Computed values

According to r²SCAN, IrLa4Sb in P21/m has a principal EFG component V_zz at the Ir site of 19.3 ×10²¹ V/m², an iridium electric field gradient (EFG) asymmetry parameter of 0.85, a magnitude of C_Q(Ir) of 380 MHz, a max. NQR freq. (Ir) of 212 MHz and an antimony electric field gradient (EFG) asymmetry parameter of 0.24.
According to r²SCAN, Sn2GaPt2RhY3 in Amm2 has a principal EFG component V_zz at the Pt site of 43.7 ×10²¹ V/m² and a platinum electric field gradient (EFG) asymmetry parameter of 0.14.
According to r²SCAN+rVV10, AuYEuTe3 in Cmcm has a principal EFG component V_zz at the Au site of 6.35 ×10²¹ V/m², a gold electric field gradient (EFG) asymmetry parameter of 0.61, a magnitude of C_Q(Au) of 84.0 MHz and a max. NQR freq. (Au) of 44.5 MHz.
According to r²SCAN, ScAuZn3 in Imm2 has a principal EFG component V_zz at the Au site of 5.25 ×10²¹ V/m² and a gold electric field gradient (EFG) asymmetry parameter of 0.87.
At the r²SCAN+U level, IrCoCa2O6 in P21/c shows a principal EFG component V_zz at the Ir site of 2.31 ×10²¹ V/m², an iridium electric field gradient (EFG) asymmetry parameter of 0.42, a magnitude of C_Q(Ir) of 45.5 MHz and a max. NQR freq. (Ir) of 23.4 MHz.
According to r²SCAN, Cu2Pt2Y in I4/mmm has a principal EFG component V_zz at the Pt site of -26.4 ×10²¹ V/m² and a platinum electric field gradient (EFG) asymmetry parameter of 0.00.
At the r²SCAN level, IrRh2La6 in P21/c shows a principal EFG component V_zz at the Ir site of -9.57 ×10²¹ V/m², an iridium electric field gradient (EFG) asymmetry parameter of 0.96, a magnitude of C_Q(Ir) of 189 MHz and a max. NQR freq. (Ir) of 108 MHz.
According to r²SCAN, AuPt2Ti2 in P4/mbm has a principal EFG component V_zz at the Au site of 18.4 ×10²¹ V/m², a gold electric field gradient (EFG) asymmetry parameter of 0.00, a magnitude of C_Q(Au) of 244 MHz and a max. NQR freq. (Au) of 122 MHz.
According to r²SCAN+rVV10, Cs4AuH2Cl in P2/m has a principal EFG component V_zz at the Au site of 2.01 ×10²¹ V/m², a gold electric field gradient (EFG) asymmetry parameter of 0.48, a magnitude of C_Q(Au) of 26.6 MHz and a max. NQR freq. (Au) of 13.8 MHz.
At the r²SCAN level, Au4Pd3Y in I4/mmm shows a principal EFG component V_zz at the Au site of -7.81 ×10²¹ V/m², a gold electric field gradient (EFG) asymmetry parameter of 0.03, a magnitude of C_Q(Au) of 103 MHz and a max. NQR freq. (Au) of 51.7 MHz.
According to r²SCAN, RbPtOsO6 in Imma has a principal EFG component V_zz at the Os site of -16.6 ×10²¹ V/m² and an osmium electric field gradient (EFG) asymmetry parameter of 0.65.
According to r²SCAN, PtNiCa in Imma has a principal EFG component V_zz at the Pt site of -30.9 ×10²¹ V/m² and a platinum electric field gradient (EFG) asymmetry parameter of 0.21.
At the r²SCAN level, In3Pd2Ba8 in C2/m shows a principal EFG component V_zz at the Pd site of 6.62 ×10²¹ V/m², a palladium electric field gradient (EFG) asymmetry parameter of 0.41, a magnitude of C_Q(Pd) of 106 MHz and a max. NQR freq. (Pd) of 30.7 MHz.
At the r²SCAN+rVV10 level, Au3La2As3 in P63/mcm shows a principal EFG component V_zz at the Au site of 44.9 ×10²¹ V/m² and a gold electric field gradient (EFG) asymmetry parameter of 0.25.
At the r²SCAN+rVV10 level, HgCaSrAs2 in Cmc21 shows a principal EFG component V_zz at the Hg site of 18.6 ×10²¹ V/m², a mercury electric field gradient (EFG) asymmetry parameter of 0.28, a magnitude of C_Q(Hg) of 174 MHz and a max. NQR freq. (Hg) of 88.3 MHz.
According to r²SCAN, Co6Ni3Ir in P21/m has a principal EFG component V_zz at the Ir site of 2.32 ×10²¹ V/m², an iridium electric field gradient (EFG) asymmetry parameter of 0.14, a magnitude of C_Q(Ir) of 45.8 MHz and a max. NQR freq. (Ir) of 23.0 MHz.
At the r²SCAN+rVV10 level, AuRhBaSb2 in P4/nmm shows a principal EFG component V_zz at the Au site of -9.04 ×10²¹ V/m², a gold electric field gradient (EFG) asymmetry parameter of 0.00, a magnitude of C_Q(Au) of 120 MHz and a max. NQR freq. (Au) of 59.8 MHz.
At the r²SCAN level, Ba8IrPtAu2 in P2/m shows a principal EFG component V_zz at the Au site of 8.41 ×10²¹ V/m², a gold electric field gradient (EFG) asymmetry parameter of 0.55, a magnitude of C_Q(Au) of 111 MHz and a max. NQR freq. (Au) of 58.4 MHz.
According to r²SCAN, InSr2 in Cmcm has a principal EFG component V_zz at the In site of 1.11 ×10²¹ V/m², an indium electric field gradient (EFG) asymmetry parameter of 0.37, a magnitude of C_Q(In) of 20.7 MHz and a max. NQR freq. (In) of 3.40 MHz.
According to r²SCAN, Sn8GaAu2 in C2/m has a principal EFG component V_zz at the Au site of 6.84 ×10²¹ V/m², a gold electric field gradient (EFG) asymmetry parameter of 0.98, a magnitude of C_Q(Au) of 90.4 MHz and a max. NQR freq. (Au) of 51.9 MHz.
At the r²SCAN+rVV10 level, HgCaBr2 in R-3m shows a principal EFG component V_zz at the Hg site of 0.40 ×10²¹ V/m² and a mercury electric field gradient (EFG) asymmetry parameter of 0.00.
At the r²SCAN level, Ir2Rh6Mo in C2/m shows a principal EFG component V_zz at the Ir site of -2.38 ×10²¹ V/m² and an iridium electric field gradient (EFG) asymmetry parameter of 0.43.
According to r²SCAN+rVV10, BiAu2Sb in Pmmn has a principal EFG component V_zz at the Au site of -9.28 ×10²¹ V/m², a gold electric field gradient (EFG) asymmetry parameter of 0.26, a magnitude of C_Q(Au) of 123 MHz and a max. NQR freq. (Au) of 62.0 MHz.
According to r²SCAN, Zn3Pt2Mg in P6/mmm has a principal EFG component V_zz at the Pt site of -17.4 ×10²¹ V/m² and a platinum electric field gradient (EFG) asymmetry parameter of 0.48.
At the r²SCAN level, PtPd3Sb in C2/m shows a principal EFG component V_zz at the Pt site of -9.55 ×10²¹ V/m² and a platinum electric field gradient (EFG) asymmetry parameter of 0.52.
At the r²SCAN level, PtCu4Au4 in I4/mmm shows a principal EFG component V_zz at the Pt site of 10.8 ×10²¹ V/m² and a platinum electric field gradient (EFG) asymmetry parameter of 0.00.
According to r²SCAN, Pt2CoAl in I4/mmm has a principal EFG component V_zz at the Pt site of 15.2 ×10²¹ V/m² and a platinum electric field gradient (EFG) asymmetry parameter of 0.00.
At the r²SCAN level, Al3Au2IrZr2Hf in Amm2 shows a principal EFG component V_zz at the Au site of -9.94 ×10²¹ V/m², a gold electric field gradient (EFG) asymmetry parameter of 0.28, a magnitude of C_Q(Au) of 131 MHz and a max. NQR freq. (Au) of 66.6 MHz.
According to r²SCAN, ZnIrNi2 in Pmm2 has a principal EFG component V_zz at the Ir site of -0.98 ×10²¹ V/m², an iridium electric field gradient (EFG) asymmetry parameter of 0.18, a magnitude of C_Q(Ir) of 19.4 MHz and a max. NQR freq. (Ir) of 9.72 MHz.
At the r²SCAN level, Au2Zr3Hf in P4mm shows a principal EFG component V_zz at the Hf site of 4.68 ×10²¹ V/m², a magnitude of C_Q(Hf) of 381 MHz and a max. NQR freq. (Hf) of 81.7 MHz.
According to r²SCAN, IrCaP in I41md has a principal EFG component V_zz at the Ir site of -24.1 ×10²¹ V/m² and an iridium electric field gradient (EFG) asymmetry parameter of 0.92.
According to r²SCAN, Sn4Au3PtCa2 in P-4m2 has a principal EFG component V_zz at the Pt site of -3.22 ×10²¹ V/m² and a platinum electric field gradient (EFG) asymmetry parameter of 0.00.